First-principles data

With PBEsol on HSE06 geometries, we obtain for Sc<sub>Ga</sub>-N<sub>i</sub> in gallium nitride (GaN) (charge 0, spin 1/2, about C1 symmetry, nucleus: Ga with 4 N at 1.91 to 1.96 Å, 4.39 Å from the atom with the most spin) a ⁶⁹Ga quadrupolar coupling constant C<sub>Q</sub> of 7.31 MHz and a spin-up minus spin-down electron count in the atom's Voronoi cell of 0.003 electrons.